| Compound | Symmetry | Case | measured | Functional | Remark | Result |
|---|---|---|---|---|---|---|
| oxidation of the Ge–Si bond in SiGe (modeled by the cluster GeH3-SiH3) by H2O2 combined with HF in aqueous solution | - | stepwise oxidation by 1 molar preassociated etchant with 3 added explicit waters | - | ωB97M-V/SMD//B3LYP-D4 | this method missed its lab check; no saddle was found, so a constrained structure stands in for it; in ωB97M-V/SMD it lies below a neighboring minimum, so is no barrier from that side | relative Gibbs energy of TS1 (Si-O formation, 25 °C, separated reactants taken as zero) 108.2 kJ mol⁻¹ |
| otherwise H-terminated Ge(001)-(2×1) | - | reaction SiHCl3(g) → SiHCl2* + Cl* (dissociative adsorption; SiHCl2 goes to the Ge atom and Cl to the Sn atom) at neighbouring atoms of two dimers in one row (bare Ge and bare Sn), periodic surface cell, 2.56 nm² | - | r²SCAN+rVV10 | - | TS distance between the Si and Ge atoms that become bonded 2.74 Å; TS distance between the Cl and Sn atoms that become bonded 2.94 Å; TS bond length of the Si–Cl bond that is cleaved 2.15 Å; lower-bound estimate of the transition structure's imaginary frequency 40 cm^-1 |
| surface reaction SiHF2_ads → SiF2_ads + H_ads on tetragonal MoSi2(110) terminated by both Mo and Si atoms | - | - | - | rev-vdW-DF2 | the saddle has no imaginary mode on a rigid slab; the saddle is mainly another motion than the bond's breaking | d(Si–H) at the transition state for the bond being cleaved 2.52 Å; q_Bader(ads) at the TS -0.48 e; ZPE difference between transition state and initial state -0.05 eV |
| Ge_Ga with added H near the a-HfO2/a-InGaZnO4 interface | - | 2.9 Å from interface 1 on the amorphous InGaZnO4 side | - | HSE | one site in one model; not checked against measurements | Eb(H) referenced to H interstitial 5.8 Å inside a-InGaZnO4, bound > 0, EF = EV of a-InGaZnO4 -0.39 eV; binding energy (positive if bound) relative to interstitial H 5.8 Å into the amorphous InGaZnO4, Fermi level at mid-gap of amorphous InGaZnO4 -0.39 eV; binding energy (positive if bound) relative to interstitial H 5.8 Å into the amorphous InGaZnO4, Fermi level at the CBM of amorphous InGaZnO4 -0.39 eV |
| amorphous In-Zn-O with In:Zn = 1:3 | - | O atom (bonded to 3 Zn at 1.88 to 1.96 Å), defect-free quenched configuration #5 | - | r²SCAN | such values missed their lab check; a learned potential made the glass | ¹⁷O QCC (C_Q) 3.38 MHz; quadrupolar asymmetry 0.61 |
| AlSb (F-43m) with Cd on 6.25% of the Al sites (1.1×10²¹ cm⁻³) | - | periodic array of neutral dopants, at the undoped r2SCAN+rVV10 lattice, no spin-orbit coupling | - | r²SCAN | not checked against measurements | dopant scattering strength for holes 0.22 eV from the band edge at scattering vector 0.72 Å⁻¹, as rms matrix element times cell volume 120 eV Å³ |
| monoclinic ZrO2(010) sandwiched between TiN(001) electrodes | - | O atom (bonded to 1 Al at 1.89 Å, 3 Zr at 2.19 to 2.38 Å and 1 Ti at 2.23 Å; bonded to the added Al; 2.2 Å into the monoclinic ZrO2(010) from the electrode's outer plane) at Al on N's site (2.4 Å into the monoclinic ZrO2(010) from the electrode's outer plane) in a stack | - | LAK ΔSCF on r²SCAN geometries | atoms' shifts narrowly missed their lab check; one small model of the interface; the stack has a lower, rebuilt form; includes a wider rearrangement of the stack; atoms move off their sites; the stack's own moments are left out | O 1s binding energy shift with respect to the same atom without the defect 0.51 eV |
| O vacancy with added H near the amorphous HfO2/amorphous SiO2 interface | - | 0.8 Å from interface 1 on the amorphous SiO2 side | - | HISS | one site in one model; a nearby site is lower; a lower state of another sort isn't counted; includes a wider rearrangement of the stack; an unsure charge correction; not checked against measurements | H binding energy with EF at the conduction band edge of a-HfO2 (free-atom reference, positive = bound) 3.05 eV |
| diamond cubic Si | Fd-3m | Cd on Si's site, net spin 2 μB at charge 0 and 1 μB at charge -1 | - | r²SCAN | the spin is unsure; such energies were too low in their lab check | Eem for electron capture at q = 0 (vertical, if radiative) 0.38 eV; vertical optical transition energy for electron ionization at q = -1 0.50 eV; vertical emission energy for radiative hole capture at charge state -1 0.28 eV; vertical optical ionization energy, hole to the valence band, initial charge state 0 0.40 eV |
| hexagonal Co (cobalt) | P63/mmc | (30-34) surface, unreconstructed stepped surface, (10-11) terraces with closely spaced top two planes, edge termination second lowest in PBEsol energy, with 7-fold coordinated Co as its least coordinated atom | Co (Fm-3m): mean surface energy = 1.95 J/m² (solid at melting point) | RPBE on rescaled PBEsol geometries | not checked against measurements | E_surf 2.2 J/m2 |
| amorphous Ga-Zn oxide (Ga:Zn = 2:1) | - | O atom (bonded to 1 Ga and 2 Zn at 1.82 to 1.95 Å), defect-free, quenched sample 8 | - | r²SCAN | such values missed their lab check; a learned potential made the glass | ¹⁷O QCC (C_Q) 4.91 MHz; quadrupolar asymmetry 0.21 |
| amorphous In-Ga-Zn oxide (In:Ga:Zn = 3:1:1) | - | In atom (bonded to 5 O at 2.11 to 2.17 Å), defect-free, quenched sample 8 | - | HSE06 on r²SCAN geometries | such values missed their lab check, which had only other elements; a learned potential made the glass; the sign means little, as η is near 1 | ¹¹⁵In quadrupolar coupling constant C_Q -139 MHz |
| single Cl adatom on the Re(0001) surface | - | - | - | transition-state theory on PBEsol with r²SCAN+rVV10's prefactor | the same calculation in r2SCAN+rVV10 missed its lab check on barriers | single-path hopping rate in the most favorable direction at 25 °C 4e+07 s⁻¹; single-path hopping rate in the most favorable direction at 100 °C 4.2e+08 s⁻¹; single-path hopping rate in the most favorable direction at 250 °C 6.2e+09 s⁻¹; single-path hopping rate in the most favorable direction at 400 °C 2.8e+10 s⁻¹ |
| In:CdSe in the wurtzite (P6₃mc) structure at [In] = 4.9×10²⁰ cm⁻³, i.e. 2.78% of the Cd sites | - | periodic dopant array, charge state q = 0, cell fixed to the undoped r2SCAN+rVV10 lattice, no SOC | - | TASK on r²SCAN geometries | the same calculation in HSE06 missed its lab check | height of the Fermi level above the valence band top 2.806 eV; energy upshift ΔE of the fundamental absorption edge 0.869 eV |
| reaction of adsorbed AlH2 with adsorbed CuI to form adsorbed AlH2I and an adsorbed copper atom on Al/Cu-terminated θ-CuAl2(101) | - | - | - | RPBE//rev-vdW-DF2 | this method puts whole depositions too far uphill | ΔrE for separately adsorbed species -0.14 eV |
| a bilayer of GaSe-type Ga2SSe (Se-Ga-Ga-S from the bottom) on ZrS2 in AbC CaaC stacking | - | sites lettered from the bottom, anions in capitals, strained to a common lattice | - | rev-vdW-DF2 | not checked against measurements; sensitive to the choice of valence shells | energy relative to AbC AbbA stacking 71.53 meV per unit cell; perpendicular distance between facing atomic planes of neighbouring layers 3.613 Å |
| monoclinic hafnium dioxide | P21/c | vanadium-for-hafnium substitution, charge -2, spin 3/2, about C1 symmetry, nucleus: O with 2 Hf at 1.99 to 2.01 Å and 1 V at 2.09 Å, 2.09 Å from the atom with the most spin | - | DD-PBE0 on HSE06 geometries | - | isotropic ¹⁷O HFCC 1.57 MHz; electron–nuclear dipolar coupling constant T for ¹⁷O (A∥ = A_iso + 2T) 0.54 MHz; ¹⁷O NQCC -0.60 MHz; net unpaired spin inside the atomic Voronoi polyhedron 0.033 electrons |
| the aqueous equilibrium [Mg(C6H5O7)(H2O)3]⁻ ⇌ [Mg(C6H5O7)(OH)(H2O)2]²⁻ + H⁺ | - | ligand, in any protonation state: citrate | - | r²SCAN-D4/SMD//B3LYP-D4 with no outer waters and a literature proton hydration energy | the same calculation in ωB97M-V/SMD missed its lab check; the method's mean absolute error on like measurements is 4.0 log units | pKa value at 25 °C 14.9 |
| gas-phase protolysis Ni(CH2CHCH2)Cp + CH3CH2OH → Ni(CH3CH2O)Cp + CH3CHCH2 | - | - | - | ωB97X-D3(BJ) | - | reaction entropy ΔSr (298 K, 1 bar) 42.8 J/(mol K); zero-point energy difference (products minus reactants) -3.6 kJ mol⁻¹ |
| α-cristobalite SiO2(101) with a single-silanol density of 4.9 nm⁻² | - | band of the Si-O stretch of OH bonded to Si (mixed with the bend of OH bonded to Si; motion of the slab's own bonds; the higher in wavenumber of 2 such; one mode per cell) at the reacting site before the step O-SiMe3* + SiH(NMe2)3 → O-SiH(NMe2)2* + SiMe3(NMe2) (earlier: SiMe3(NMe2) binds at O-H and loses NMe2 as HNMe2), supercell cross-section 1.6 nm² | - | GGA-PBEsol | - | mean bond distance of the stretching bonds 1.643 Å |
| reaction Ir(cod)(Cp)* → Ir(Cp)* + cod* on Ir(211) precovered with 7.7 O per nm² | - | 1.82 nm² cell, cod: 1,5-cyclooctadiene | - | harmonic transition-state theory on RPBE//rev-vdW-DF2 | may be too fast, as any rise to the separated fragments isn't counted | log10 of the forward rate constant in s⁻¹ at 200 °C -6.1; log10 of the forward rate constant in s⁻¹ at 300 °C -2.6; log10 of the forward rate constant in s⁻¹ at 400 °C -0.1 |
| monoclinic ZrO2 | P21/c | Ag on Zr's site, charge -2, spin 1/2, about C1 symmetry, nucleus: O with 4 Zr at 2.12 to 2.28 Å, 4.49 Å from the atom with the most spin | - | r²SCAN on HSE06 geometries | in a test radical the isotropic part was over 25% off the all-electron value | isotropic ¹⁷O HFCC -5.13 MHz; electron–nuclear dipolar coupling constant T for ¹⁷O (A∥ = A_iso + 2T) -2.40 MHz |
| α-aluminium oxide | - | complex of a gallium-for-aluminum substitution and an oxygen monovacancy, net magnetization 0 μB (q = 0), 1 μB (q = -1) | - | DD-r²SCAN | - | mass-weighted structural difference ΔQ = (Σ mi ΔR_i²)^½ between charge states 0 and -1 3.04 amu^½ Å; max. atomic displacement, 0/-1 0.29 Å |
| MgZnO2(Pmc21):Cl_O 3.12%, 1.3×10²¹ cm⁻³ | - | ordered alloy, periodic array of neutral dopants, site beside 2 Mg and 2 Zn, at the undoped r2SCAN lattice, site symmetry m, no spin-orbit coupling | - | LAK on r²SCAN geometries | the same calculation in HSE06 missed its lab check; another form is close in energy, and other methods may prefer it | ΔEBM (pristine host, rigid-band model, equal electron density) 1.094 eV; Drude effective mass of the dopant-free host with as many conduction electrons, modelled with rigid bands 0.505 m_0; unscreened plasmon energy of the undoped host at matched electron density in the rigid-band approximation (RBA) 1.90 eV |